First-principles data

Formula  Space group  Case  Method  Remark  Result
InAl7N8  Cm  palladium interstitial (Pd_{i}), atomically ordered alloy  r2SCAN  -  distance from the Pd atom to its nearest neighbour, N (charge +4) 2.11 Å; distance from the Pd atom to its nearest neighbour, N (charge +3) 2.09 Å; distance from the Pd atom to its nearest neighbour, N (charge +2) 2.12 Å; distance from the Pd atom to its nearest neighbour, N (charge +1) 2.01 Å; distance from the Pd atom to its nearest neighbour, N (charge 0) 2.01 Å
bare Ir(111)  -  adsorbed product of the step OH* → O* + H* (earlier: OH is adsorbed alone), coverage 0.98 per nm²  r²SCAN on r²SCAN+rVV10 geometries  the product may have lower forms  work function with the adsorbate 5.63 eV
a-InGaZnO (In:Ga:Zn = 1:3:6)  -  Zn atom (bonded to 4 O at 1.93 to 2.02 Å), quenched sample no. 6, free of defects  r2SCAN  such values missed their lab check; a learned potential made the glass; the sign means little, as η is near 1  quadrupole coupling C_Q of ⁶⁷Zn 15.4 MHz; field-gradient asymmetry η 0.93
Mn-for-Si substitution at the (011) twin boundary of MnP-structure NiSi  -  areal solute density 1.51 atoms/nm²  LDA  the solute's site lies off the boundary plane  magnetic moment of the Mn solute 3.57 μB
substrate-free film of 3 cation layers cut parallel to (100) from crystalline SnO2 of the α-PbO2 structure type (Pbcn)  -  bare slab, Miller indices for a 4.7 × 5.7 × 5.2 Å cell  one-shot HSE06 on r²SCAN+rVV10 orbitals and geometries  this method missed its lab check; the k-mesh can miss a band edge  ionisation energy (from the bulk band edge, mean of both faces) 9.80 eV
WSe2  -  recoiling Se atom, 2H polytype, bonded to 3 W, 150-atom cell at 0 K, at r2SCAN+rVV10's lattice, kicked about 3° off the line of one of its bonds, towards that neighbour, 3° from pointing at a bonded neighbour, 46° from the c axis, on a line that passes 0.1 Å from the W atom 2.5 Å ahead, one trajectory after a recoil of 35.7 eV  PBEsol on r²SCAN geometries  not checked against measurements  potential energy over the perfect crystal's (at the trajectory's highest frame) 25.16 eV
8-formula-unit SrTiO3 perovskite supercell with 4 Nd substituted for Sr and 4 Al for Ti  -  one SQS, stress-free, space group Cc  LDA  not checked against measurements; 4f levels left out  calculated band gap 2.53 eV
alpha-quartz SiO2  -  hafnium–lithium defect pair (Hf_{Si}–Li_{i}), charge 0, spin 1/2, about C2 symmetry, nucleus: O with 2 Si at 1.61 Å, 3.43 Å from the atom with the most spin, mean of 2 alike  r²SCAN on HSE06 geometries  this charge is never the stable one  quadrupole coupling eQVzz/h of ¹⁷O -5.31 MHz; net spin on the atom (in its Voronoi cell) 0.034 electrons